First-principles data

Crystal	Symmetry	System	Functional	Result	experiment
Al3In2CuY3	No. 189	-	PET-OMAD-S (machine-learned potential)	Voigt–Reuss–Hill shear modulus 42.62 GPa; VRH Young's modulus 107.1 GPa; elastic stiffness coefficient c11 113.6 GPa; elastic stiffness coefficient c12 49.62 GPa; elastic stiffness coefficient c13 54.72 GPa; elastic stiffness coefficient c33 115.3 GPa	-
ZrNa2Rb2S3Se	No. 1	-	GGA-PBEsol	Voigt–Reuss–Hill shear modulus 4.98 GPa; VRH Young's modulus 13.09 GPa; Poisson's ratio (Hill) 0.314; longitudinal wave velocity of the polycrystalline aggregate 2.684 km s⁻¹; transverse elastic wave velocity in the polycrystal 1.396 km s⁻¹	-
Mg2CdZn3S6	P3m1	-	MACE-MPA-0+D3(BJ) (machine-learned potential)	Voigt–Reuss–Hill shear modulus 20.09 GPa; VRH Young's modulus 54.69 GPa; elastic stiffness coefficient c11 97.00 GPa; elastic stiffness coefficient c12 54.57 GPa; elastic stiffness coefficient c13 44.51 GPa; elastic stiffness coefficient c33 111.1 GPa	-
W3TiCN3	No. 25	-	PET-OMat-S (machine-learned potential)	Voigt–Reuss–Hill shear modulus 216.2 GPa; VRH Young's modulus 536.1 GPa; Poisson's ratio (Hill) 0.240; longitudinal wave velocity of the polycrystalline aggregate 6.912 km s⁻¹; transverse elastic wave velocity in the polycrystal 4.042 km s⁻¹; Debye temperature ΘD from the average sound velocity 614.3 K	-
Zn4Mg3Se7	No. 160	-	PET-OMat-S (machine-learned potential)	Voigt–Reuss–Hill shear modulus 20.77 GPa; VRH Young's modulus 54.73 GPa; elastic stiffness coefficient c11 83.10 GPa; elastic stiffness coefficient c12 35.56 GPa; elastic stiffness coefficient c13 30.21 GPa; elastic stiffness coefficient c33 92.67 GPa	-
Mg3Zn2Ag3	P-62m	-	SevenNet-0 (machine-learned potential)	Voigt–Reuss–Hill shear modulus 19.20 GPa; VRH Young's modulus 52.02 GPa; elastic stiffness coefficient c11 92.33 GPa; elastic stiffness coefficient c12 51.28 GPa; elastic stiffness coefficient c13 50.03 GPa; elastic stiffness coefficient c33 63.21 GPa	-
ordered CdGe0.5Si0.5As2	No. 121	-	MACE-MPA-0 (machine-learned potential)	Voigt–Reuss–Hill shear modulus 14.74 GPa; VRH Young's modulus 40.36 GPa; elastic stiffness coefficient c11 56.65 GPa; elastic stiffness coefficient c12 39.58 GPa; elastic stiffness coefficient c13 52.40 GPa; elastic stiffness coefficient c33 93.36 GPa	-
ordered Cd0.2Hg0.8Te	No. 82	-	Stillinger-Weber (force field)	Voigt–Reuss–Hill shear modulus 15.43 GPa; VRH Young's modulus 41.27 GPa; elastic stiffness coefficient c11 60.35 GPa; elastic stiffness coefficient c12 32.10 GPa; elastic stiffness coefficient c13 34.62 GPa; elastic stiffness coefficient c33 57.82 GPa	Cd0.2Hg0.8Te (alloy, F-43m): Young's modulus = 48.1 GPa (single crystal, (111) face, Bridgman-grown)
SrAl2SnO6	R3	-	GGA-PBEsol	Voigt–Reuss–Hill shear modulus 94.29 GPa; VRH Young's modulus 237.1 GPa; elastic stiffness coefficient c11 343.2 GPa; elastic stiffness coefficient c12 123.4 GPa; elastic stiffness coefficient c13 70.57 GPa; elastic stiffness coefficient c33 269.9 GPa	-
ZnCa4O5	No. 79	-	MACE-MPA-0+D3(BJ) (machine-learned potential)	Voigt–Reuss–Hill shear modulus 68.51 GPa; VRH Young's modulus 170.5 GPa; elastic stiffness coefficient c11 213.9 GPa; elastic stiffness coefficient c12 83.45 GPa; elastic stiffness coefficient c13 57.94 GPa; elastic stiffness coefficient c33 180.7 GPa	-
Cu4ZnLa	No. 216	-	PET-OMat-S (machine-learned potential)	Voigt–Reuss–Hill shear modulus 29.29 GPa; VRH Young's modulus 79.32 GPa; elastic stiffness coefficient c11 124.5 GPa; elastic stiffness coefficient c12 73.49 GPa; elastic stiffness coefficient c44 32.14 GPa; Poisson's ratio (Hill) 0.354	-
Al2ZnMo	No. 119	-	HSE06	Voigt–Reuss–Hill shear modulus 112.9 GPa; VRH Young's modulus 270.6 GPa; elastic stiffness coefficient c11 270.2 GPa; elastic stiffness coefficient c12 128.6 GPa; elastic stiffness coefficient c13 61.26 GPa; elastic stiffness coefficient c33 305.4 GPa	-
ordered Hf0.5Zr0.5Ni2	No. 216	-	MACE-MPA-0 (machine-learned potential)	Voigt–Reuss–Hill shear modulus 70.22 GPa; VRH Young's modulus 184.1 GPa; elastic stiffness coefficient c11 238.7 GPa; elastic stiffness coefficient c12 124.3 GPa; elastic stiffness coefficient c44 80.51 GPa; Poisson's ratio (Hill) 0.311	-
ScNi4Pb	Cmmm	-	MACE-MPA-0 (machine-learned potential)	Voigt–Reuss–Hill shear modulus 45.66 GPa; VRH Young's modulus 121.5 GPa; Poisson's ratio (Hill) 0.330; longitudinal wave velocity of the polycrystalline aggregate 4.518 km s⁻¹; transverse elastic wave velocity in the polycrystal 2.275 km s⁻¹; Debye temperature ΘD from the average sound velocity 306.1 K	-
LaYPd2O5	Pm	-	SevenNet-0 (machine-learned potential)	Voigt–Reuss–Hill shear modulus 40.24 GPa; VRH Young's modulus 108.7 GPa; highest zone-center phonon frequency of the computed cell 528.5 cm^-1; ΔE_mix vs. P42/m La2Pd2O5 and P42/m Y2Pd2O5 8.334 meV/atom; Poisson's ratio (Hill) 0.350; longitudinal wave velocity of the polycrystalline aggregate 4.964 km s⁻¹	-
Co4NiTi	No. 216	-	MACE-MPA-0 (machine-learned potential)	Voigt–Reuss–Hill shear modulus 81.86 GPa; VRH Young's modulus 217.2 GPa; elastic stiffness coefficient c11 298.2 GPa; elastic stiffness coefficient c12 164.0 GPa; elastic stiffness coefficient c44 93.49 GPa; Poisson's ratio (Hill) 0.327	-
SnCdCu2Se2S2	No. 42	-	BLYP	Voigt–Reuss–Hill shear modulus 20.18 GPa; VRH Young's modulus 53.02 GPa; highest zone-center phonon frequency of the computed cell 264.9 cm^-1; ΔE_mix vs. I-42m Cu2CdSnSe4 and I-42m Cu2CdSnS4 5.133 meV/atom; Poisson's ratio (Hill) 0.314; longitudinal wave velocity of the polycrystalline aggregate 3.974 km s⁻¹	-
Tl3Y2LaS3TeSe2	No. 8	-	MACE-MPA-0 (machine-learned potential)	Voigt–Reuss–Hill shear modulus 14.78 GPa; VRH Young's modulus 38.57 GPa; highest zone-center phonon frequency of the computed cell 223.4 cm^-1; ΔE_mix vs. Cm La3Tl3S3TeSe2 and Cm Y3Tl3S3TeSe2 3.089 meV/atom; Poisson's ratio (Hill) 0.304; longitudinal wave velocity of the polycrystalline aggregate 2.970 km s⁻¹	-
GdSrO4	No. 8	-	HSE06	Voigt–Reuss–Hill shear modulus 23.99 GPa; VRH Young's modulus 64.96 GPa; maximum spin magnetic moment on a single atom 6.899 μ_B; Poisson's ratio (Hill) 0.354; longitudinal wave velocity of the polycrystalline aggregate 4.415 km s⁻¹; transverse elastic wave velocity in the polycrystal 2.099 km s⁻¹	-
Ir6Y2B	No. 225	-	SevenNet-l3i5 (machine-learned potential)	Voigt–Reuss–Hill shear modulus 49.84 GPa; VRH Young's modulus 137.7 GPa; elastic stiffness coefficient c11 265.2 GPa; elastic stiffness coefficient c12 158.8 GPa; elastic stiffness coefficient c44 47.73 GPa; Poisson's ratio (Hill) 0.382	-
Sn2GeS5Se	No. 156	-	rVV10	Voigt–Reuss–Hill shear modulus 18.72 GPa; VRH Young's modulus 48.04 GPa; elastic stiffness coefficient c11 107.9 GPa; elastic stiffness coefficient c12 37.75 GPa; elastic stiffness coefficient c13 18.17 GPa; elastic stiffness coefficient c33 32.75 GPa	-
Ti2WHfSi4	No. 25	-	SevenNet-l3i5 (machine-learned potential)	Voigt–Reuss–Hill shear modulus 62.83 GPa; VRH Young's modulus 163.8 GPa; Poisson's ratio (Hill) 0.303; longitudinal wave velocity of the polycrystalline aggregate 5.440 km s⁻¹; transverse elastic wave velocity in the polycrystal 2.890 km s⁻¹; Debye temperature ΘD from the average sound velocity 383.6 K	-
In2Ga3As3Bi2	No. 160	-	PET-OMat-S (machine-learned potential)	Voigt–Reuss–Hill shear modulus 19.47 GPa; VRH Young's modulus 50.51 GPa; elastic stiffness coefficient c11 65.35 GPa; elastic stiffness coefficient c12 25.52 GPa; elastic stiffness coefficient c13 28.07 GPa; elastic stiffness coefficient c33 81.68 GPa	-
γ-MgH2	-	started as Pca21	PET-OMAD-S (machine-learned potential)	Voigt–Reuss–Hill shear modulus 30.30 GPa; VRH Young's modulus 75.61 GPa; energy difference ΔE vs. the rutile-type polymorph -0.55 meV/atom; Poisson's ratio (Hill) 0.248; longitudinal wave velocity of the polycrystalline aggregate 7.810 km s⁻¹; transverse elastic wave velocity in the polycrystal 4.522 km s⁻¹	-